amorphous InGaZnO4 of low density (4.75 g/cm³), In atom (neighbours O at 2.01, 2.06, 2.07 and 2.10 Å; nearest metal Zn at 3.25 Å; 4.76 Å from the defect) at an O vacancy (charge +1; the missing O was bonded to 2 In and 1 Ga; nearest metals Ga at 1.7 Å, In at 2.3 Å, In at 2.3 Å, Ga at 3.3 Å and Zn at 3.3 Å)
functional: r2SCAN
remark: not checked against measurements; a learned potential made the glass; this method's Ga and In couplings were 30 to 70% too small in two measured radicals; the isotropic part lacks core polarization; this form is never the stable one in HSE06
isotropic part of the ¹¹⁵In hyperfine tensor: 205 MHz
¹¹⁵In A-tensor principal value (smallest by absolute value): 200 MHz
principal ¹¹⁵In hyperfine coupling constant of intermediate magnitude: 200 MHz
largest-magnitude principal value of the ¹¹⁵In hyperfine tensor: 214 MHz

4H-SiC with a nitrided SiO2 dielectric on its polar faces, O atom (bonded to 2 Si at 1.66 Å with an angle of 118°; 2.6 Å from the defect's centre; 0.9 Å into the amorphous SiO2 from the interface at the Si face (0001) of 4H-SiC) at an O vacancy (charge 0; 0.9 Å into the amorphous SiO2 from the interface at the Si face (0001) of 4H-SiC) in a stack
functional: r²SCAN ΔSCF on HSE06 geometries
remark: atoms' shifts narrowly missed their lab check; one small model of the interface
O 1s core-level shift with respect to the mean binding energy in the interior of a-SiO2 without the defect: -0.91 eV

amorphous SiO2 with 4.1 OH per 100 Å² of surface, reaction [C11H19O2]* + HfCl4 → Cl* + [C11H19O2]HfCl3 at a full inhibitor layer of 2,2,6,6-tetramethyl-3,5-heptanedione (enol) (bound by Hthd + OH* → C11H19O2* + H2O; 1.4 per nm²), 1.45 nm² surface unit cell
functional: optB88-vdW//r²SCAN+rVV10
remark: not checked against measurements; one patch of a glass that a learned potential made; the reference layer relaxed to a lower form; the slab has a lower form
reaction energy before product desorption, relative to the separated reactants: -0.31 eV
reaction energy between isolated reactants and isolated products: 0.24 eV

the reaction cyclo[C(CH(CH3)2)CH2CH2C(CH3)CHCH]* → cyclo[C(CH(CH3)2)CHCH2C(CH3)CHCH]* + H* on Ru(10-11)
functional: rev-vdW-DF2
C-H separation at the saddle point for the dissociating bond: 1.38 Å
magnitude of the imaginary vibrational wavenumber at the saddle point, slab kept rigid: 338 cm-1
net Bader charge of the adsorbate at the transition state: -0.33 e
ZPE difference between transition state and initial state: -0.06 eV

amorphous phase of In-Ga-Zn-O with 4:1:1 cation stoichiometry, O atom (bonded to 3 In; 3.69 Å from the defect) at an O vacancy holding one H (charge -1; as H on metal; the missing O was bonded to 3 In and 1 Ga; nearest metals In at 1.6 Å, In at 1.7 Å, In at 2.5 Å, In at 3.3 Å and In at 3.4 Å)
functional: LAK on r²SCAN geometries
remark: such values missed their lab check; a learned potential made the glass; it may ionize in a larger cell; metals trap two of the electrons, and in HSE06 such forms are almost never as stable as charge +1
nuclear quadrupole coupling constant C_Q of ¹⁷O: 5.31 MHz

gaseous LaCl3(OMe2), name: trichloro(dimethyl ether)lanthanum
functional: ωB97X-D3(BJ)
central atom–ligand distance d(La–Cl): 2.623 Å
La–O distance: 2.472 Å
smallest chlorine–lanthanum–chlorine angle: 118 deg
largest Cl–La–Cl bond angle: 123 deg
Cl-La-O bond angle (min.): 87 deg
largest chlorine–lanthanum–oxygen bond angle: 98 deg

initially bare amorphous HfO2, after replacing 5.0 O per nm² by 2 Br each, 1.20 nm² cell
functional: rev-vdW-DF2//r²SCAN+rVV10
remark: a rebuilt layer, which a real surface needn't reach; one patch of a glass that a learned potential made
E_vac(modified) − E_vac(unmodified), each relative to the potential deep in the slab: 0.98 eV

diamond cubic Si (No. 227), substitutional bismuth dopant, q = +1, n_def = 1 × 10²⁰ cm⁻³, no scattering by free carriers
functional: PBEsol (partly with r²SCAN force constants) + T-matrix and Boltzmann transport
remark: the same calculation in r2SCAN missed its lab check on dopants that give free carriers; from a small supercell, whose images affect the defect strongly
LTC at 300 K with the defect modelled solely by its mass difference ΔM: 49.1 W/m·K
lattice thermal conductivity at 300 K with defect scattering from force-constant changes only: 109 W/m·K

IrI3 adsorbate on Ir(111)
functional: r²SCAN+rVV10//rev-vdW-DF2
remark: the same calculation in rev-vdW-DF2 missed its lab check on binding energies
harmonic-oscillator adsorption free energy at 10 Pa, 200 °C: -5.13 eV
harmonic-oscillator adsorption free energy at 10 Pa, 300 °C: -4.83 eV
harmonic-oscillator adsorption free energy at 10 Pa, 400 °C: -4.53 eV

Al8Mo3 (C2/m)
functional: LAK
remark: not checked against measurements; it has a gap in HSE06, so may be no metal
ρ·λ figure of merit along a (xx, constant mean free path): 411 ×10⁻¹⁶ Ω m²
ρλ product (constant mean free path), yy, along b: 725 ×10⁻¹⁶ Ω m²
zz component of the ρλ product, constant mean free path approximation: 445 ×10⁻¹⁶ Ω m²
ρ·λ figure of merit, xz component (constant mean free path): -42.7 ×10⁻¹⁶ Ω m²
(ρ₀λ)_avg, average over transport directions, constant mean free path: 491 ×10⁻¹⁶ Ω m²

the reaction RhH(PF3)4(g) + 9/4 O2(g) → Rh(s) + 4 POF3(g) + 1/2 H2O(g)
functional: r²SCAN+rVV10//rev-vdW-DF2
remark: this method missed its lab check, putting depositions too far uphill
electronic contribution to the reaction energy: -10.97 eV
Gibbs free energy of reaction at 200 °C and 1 bar partial pressure of each gas: -11.51 eV
Gibbs free energy of reaction at 300 °C and 1 bar partial pressure of each gas: -11.64 eV
Gibbs free energy of reaction at 400 °C and 1 bar partial pressure of each gas: -11.75 eV

amorphous oxide of In and Zn in the atomic ratio 1:5, In atom (bonded to 5 O; 3.64 Å from the defect) at an O vacancy holding one H (charge +1; as H on metal; the missing O was bonded to 4 Zn; nearest metals Zn at 1.9 Å, Zn at 2.0 Å, Zn at 2.0 Å, Zn at 2.8 Å and Zn at 3.1 Å)
functional: HSE06 on r²SCAN geometries
remark: such values missed their lab check, which had only other elements; a learned potential made the glass
C_Q (e²qQ/h) of ¹¹⁵In: -199 MHz

a free-standing (0001) film of 8 cation layers cut from α (corundum, R-3c) Al2O3, indexed on a 4.8 × 4.8 × 13.0 Å cell, with 1 HCl taken up on each face per 20 Å² cell
functional: r²SCAN+rVV10
remark: not checked against measurements
layer-averaged bond length for cation layer 1 (layer 1 outermost, both faces averaged): 1.868 Å
layer-averaged bond length for cation layer 2 (layer 1 outermost, both faces averaged): 1.898 Å
layer-averaged bond length for cation layer 3 (layer 1 outermost, both faces averaged): 1.899 Å
layer-averaged bond length for cation layer 4 (layer 1 outermost, both faces averaged): 1.898 Å

Ir(C2H4)2Cp adsorbed on Si-terminated IrSi(011) (axes b < a < c)
functional: rev-vdW-DF2
remark: an adsorbed state has a lower form, perhaps behind a barrier
d(Ir_ads–Si_surf), shortest: 2.83 Å
longest Ir-C bond length in the adsorbate: 2.31 Å
longest C-C bond length in the adsorbate: 1.44 Å

fluorite CoSi2 Σ11 (113)[1-10] symmetric tilt boundary with Mn replacing Si, solute coverage of 2.13 nm⁻²
functional: r2SCAN
closest Mn-Co approach: 2.50 Å
closest Mn-Si approach: 2.51 Å
increase in normal expansion over the pure, solute-free grain boundary: 0.04 Å
Mn dopant magnetic moment: 3.65 μB

the gas-phase dissociative ionization e⁻ + SiI3 → SiI2⁺ + I + 2 e⁻
functional: r²SCAN-D4//ωB97X-D3(BJ)
remark: not checked against measurements
reaction threshold energy from thermochemistry at 0 K: 10.27 eV

zinc blende Si0.5Ge0.5, silicon vacancy neighboring phosphorus substituting for silicon, an ordered alloy, charge 0, spin 1/2, about C1 symmetry, nucleus: Si with 4 Ge at 2.40 to 2.41 Å, 2.4 Å from the atom with the most spin
functional: r²SCAN on HSE06 geometries
remark: the ground state is unsure; the isotropic part lacks core polarization
²⁹Si isotropic hyperfine coupling constant: -12.1 MHz
anisotropic ²⁹Si hyperfine constant b (A∥ = a + 2b): -4.33 MHz

the gas-phase dissociation SiH2FBr⁻ → SiHFBr⁻ + H
functional: ωB97M-V//ωB97X-D3(BJ)
remark: not checked against measurements
ΔE of dissociation at 0 K: 1.72 eV

amorphous sp²-BN, one HF molecule
functional: transition-state theory on rev-vdW-DF2 on r²SCAN+rVV10 geometries
remark: not checked against measurements; the glass is a bond-switching model; may hold only below about 10^2 Pa; for the intact gas, which may also react with the glass; may be too low, as a cell with no path isn't counted; uncertain by an order of magnitude or more; a real film may be far more permeable; in some cells the gas reacts beyond the saddle
2-cell median of log₁₀ permeability at 25 °C in the dilute limit, with permeability in mol·m/(m²·s·Pa): -36.7

CH3CCHCCH2 adsorbate on RuAl(100), Al-terminated
functional: r²SCAN+rVV10//rev-vdW-DF2
remark: the same calculation in rev-vdW-DF2 missed its lab check
E_f (vs. CH4(g), H2(g)): 5.97 eV

Mo (110), bare, reaction Mo(PhEt)2 → C16H19Mo* + H* (by C-H scission; Mo(PhEt)2 = bis(ethylbenzene)molybdenum) at a full inhibitor layer of pyridine (bound by pyridine → C5H4N* + ½ H2; 4.6 per nm²), less one molecule per cell,, 1.54 nm² surface unit cell
functional: optB88-vdW//r²SCAN+rVV10
remark: not checked against measurements; a spectator ligand has slipped on or left its metal; a structure isn't fully relaxed
apparent barrier (transition state vs. separated reactants): 0.98 eV
transition-state destabilization by the inhibitor (positive if raised), inhibited minus uninhibited surface at their respective best sites: 3.85 eV
reaction energy before product desorption, relative to the separated reactants: -0.26 eV

monoclinic (P21/c) Hf0.5Zr0.5O2 with Er on 12.5% of the cation sites and compensating vacancies on 3.12% of the O sites, stress-free, one quasi-random Hf14Zr14Er4O62 cell
functional: LDA
remark: not checked against measurements
orientationally averaged ε∞: 4.98

Al (Fm-3m), F trapped at a vacancy, F next to 3 Al, including the vacancy's formation, F taken from F2 gas
functional: r2SCAN
remark: not checked against measurements
dissolution energy neglecting zero-point vibrations: -2.45 eV
ZPE-corrected solution energy: -2.44 eV

2H-MoSe2 (P63/mmc) with Ta on 4.17% of the Mo sites (6.7×10²⁰ cm⁻³), bulk layered crystal, periodic array of neutral dopants, at the undoped r2SCAN+rVV10 lattice, no spin-orbit coupling
functional: HSE06 on r²SCAN+rVV10 geometries
remark: not checked against measurements
band velocity at the Fermi surface normalized to the undoped band's (corrected for the dopant array's band folding): 0.97
fraction of spectral weight remaining in the unfolded band at the Fermi surface (FS): 80 %
contribution of tantalum orbitals to the band on the Fermi surface (FS): 5.1 %
band weight on replaced host atom (undoped, at FS): 3.2 %

gaseous InMe3(OH2), name: aquatrimethylindium
functional: ωB97M-V without VV10//ωB97X-D3(BJ)
permanent dipole moment: 2.85 D

the gas-phase dissociation TeCl(OMe)⁺ → Te(OMe) + Cl⁺
functional: ωB97M-V//ωB97X-D3(BJ)
remark: not checked against measurements
ΔE of dissociation at 0 K: 7.36 eV

the gas-phase oxidative addition Ir(acac)(CO) + N2H4 → Ir(acac)(NH2)2(CO), acac: acetylacetonate
functional: ωB97M-V//ωB97X-D3(BJ)
remark: this method missed its lab check on transition metals' reaction enthalpies
298 K reaction enthalpy: -212.5 kJ/mol
ΔG_rxn (100 °C, 1 bar): -148.3 kJ/mol
ΔG_rxn (200 °C, 1 bar): -131.2 kJ/mol
ΔG_rxn (300 °C, 1 bar): -114.5 kJ/mol
ΔG_rxn (400 °C, 1 bar): -98.0 kJ/mol

gas-phase reaction ZrCl(OMe)3 → ZrCl(OMe)2 + OMe
functional: a collision-limit estimate on r²SCAN-D4//PBE0-D3(BJ)
remark: not checked against measurements
upper limit of log10 k∞ (k∞ in s⁻¹) at 200 °C: -29.8
upper limit of log10 k∞ (k∞ in s⁻¹) at 300 °C: -21.1
upper limit of log10 k∞ (k∞ in s⁻¹) at 400 °C: -14.9

clean InP(110) surface after uptake of 8.2 F atoms/nm², surface unit cell of 1.47 nm²
functional: r²SCAN+rVV10
remark: a rebuilt layer, which a real surface needn't reach
number of back bonds broken in the simulation cell: 10

amorphous phase of In-Ga-Zn-O with 3:1:1 cation stoichiometry, Ga atom (bonded to 5 O at 1.88 to 2.01 Å), quenched structure 3, no defects
functional: LAK on r²SCAN geometries
remark: such values missed their lab check; a learned potential made the glass
⁷¹Ga NMR quadrupolar coupling parameter C_Q: -11.5 MHz

a free-standing (011) film of 12 cation layers cut from polar orthorhombic (Pca21) Hf0.5Zr0.5O2, polar axis c, Hf and Zr in alternate planes, with 3 H2O taken up on each face and 1 × (H⁺ taken off on the positive face and H⁺ added on the negative face) per 37 Å² cell
functional: r²SCAN+rVV10
remark: not checked against measurements; some molecules are loosely bound and turn easily; sensitive to the arrangement of H
vacuum level offset ΔE_vac (positive polar face minus negative polar face): 0.02 eV

gaseous Mo(SiMe3)F5, name: pentafluoro(trimethylsilyl)molybdenum
functional: r²SCAN-D4//ωB97X-D3(BJ)
remark: not checked against measurements; the neutral has a lower form
vertical ionization energy: 9.19 eV
adiabatic ionization energy (rearranged cation): 6.43 eV
EA_vert: 2.03 eV